First-principles data

With CCSD(T)//ωB97X-D3(BJ), we obtain for gaseous Mn(OH)(CO)3 (name: tricarbonyl(hydroxo)manganese) (remark: not checked against measurements; spin-contaminated) a vertical electron affinity EA_v of 0.90 eV, an adiabatic EA of 1.47 eV and a first VDE of the corresponding monoanion of 1.98 eV.
Calculations on gaseous MoCl5(OH) (name: pentachloro(hydroxo)molybdenum) with ωB97M-V//ωB97X-D3(BJ) (remark: not checked against measurements) yield a vertical electron affinity EA_v of 4.62 eV and an adiabatic EA of 4.93 eV.
With PBE0-D3(BJ)//ωB97X-D3(BJ), we obtain for gaseous Co(CO)(NO)(CNMe) (name: carbonyl(methyl isocyanide)(nitrosyl)cobalt) (remark: not checked against measurements) a vertical electron affinity EA_v of 0.53 eV.
With r2SCAN-D4//ωB97X-D3(BJ), we obtain for gaseous MnCp(CO)(N2) (name: carbonyl(cyclopentadienyl)(dinitrogen)manganese) (remark: not checked against measurements; a ground state's spin is unsure) a vertical electron affinity EA_v of 0.87 eV and an adiabatic EA of 1.28 eV.